Q: What does LDA give for a neutral Zn antisite on the Hf site (Zn<sub>Hf</sub>) in ordered Hf<sub>0.5</sub>Ti<sub>0.5</sub>IrCoZn [P-4m2, no. 115] (calculated in a cell of 32 atoms) (remark: doubtful: the average over energy may be far from the value at the Fermi level itself, and can even change the other way)?
A: The density of states within about 0.4 eV of the Fermi level is 0.444 states/eV per atom.

Task: estimate the PET-OMat-S (machine-learned potential) result for an ordered Cd<sub>0.2</sub>Hg<sub>0.8</sub>S<sub>0.2</sub>Se<sub>0.8</sub>(010) slab [Imm2, no. 44] (6.5 Å slab).
Answer: surface energy 0.18 J/m2

Q: What does r²SCAN give for a Sn<sub>2</sub>TaTi<sub>3</sub>(10-10) slab [P-3m1, no. 164] (12.1 Å slab)?
A: The surface energy is 1.76 J/m2.

Q: What does GGA-PBEsol give for B<sub>6</sub>V<sub>2</sub>W [P6/mmm, no. 191]?
A: The volume is 8.1 Å³/atom.

Task: estimate the r²SCAN+D3(BJ) result for a P substitutional on Se (P<sub>Se</sub>) in CaSe<sub>2</sub>Y [R-3m, no. 166] (1 out of 14).
Answer: substitution energy 0.31 eV

Task: estimate the r²SCAN result for a neutral missing P atom (v<sub>P</sub>) in ordered AlP<sub>0.2</sub>Sb<sub>0.8</sub> [I-4, no. 82] (calculated in a cell of 40 atoms).
Answer: net spin moment of the cell 1 μB and largest spin moment on one atom 0.089 μB

Q: What does HSE06 give for a neutral Ge vacancy (4-fold site) in Ca2Zn4AlGe3 [P-4m2] (40-atom cell)?
A: The density of states within about 0.4 eV of the Fermi level is 0.180 states/eV per atom.

Task: estimate the MACE-MPA-0 (machine-learned potential) result for a neutral missing Re atom (v<sub>Re</sub>) in La<sub>2</sub>LiO<sub>6</sub>Re [P2<sub>1</sub>/c, no. 14] (40-atom cell, μ<sub>i</sub> = μ<sub>i</sub>(pure element)).
Answer: formation energy 1.27 eV

Q: What does GGA-PBEsol give for AlInLa [Pnma, no. 62]?
A: The density of states within about 0.4 eV of the Fermi level is 0.689 states/eV per atom, the shear modulus (Hill average) is 35.11 GPa, the Young's modulus (Hill average) is 89.00 GPa and the Poisson's ratio (Hill average) is 0.268.

Q: What does r²SCAN give for a CaMnSb<sub>2</sub>(100) slab [P4/nmm, no. 129] (4.3 Å slab) (remark: not the ground state; doubtful)?
A: The work function is 4.08 eV.

Task: estimate the r²SCAN result for FrK2AgAu2Bi2 [C2/m].
Answer: mean electron effective mass 0.23 m_e

Task: estimate the SevenNet-l3i5 (machine-learned potential) result for a neutral As vacancy in BiAs3 [R-3m] (32-atom cell, As-rich).
Answer: formation energy 0.68 eV